First-principles data

When Mg on Al's site next to Si on Al's site in wurtzite AlN (space group P63mc) (charge +1, spin 1/2, about C1 symmetry, nucleus: Al with 4 N at 1.86 to 1.91 Å, 1.9 Å from the atom with the most spin) is calculated with r²SCAN on HSE06 geometries (remark: the isotropic part lacks core polarization), the a_iso(²⁷Al) is -23.8 MHz and the b(²⁷Al) = (A_∥ − A_iso)/2 is 0.89 MHz.
We ran PBEsol on HSE06 geometries on Ga on Al's site next to a vacancy of Al in alpha-Al2O3 (space group R-3c) (charge -1, spin 1, about C1 symmetry, nucleus: Al with 6 O at 1.89 to 1.94 Å, part of the defect, 3.74 Å from the atom with the most spin) (remark: the isotropic part lacks core polarization) and found that its a_iso(²⁷Al) is -0.76 MHz and its b(²⁷Al) = (A_∥ − A_iso)/2 is 0.22 MHz.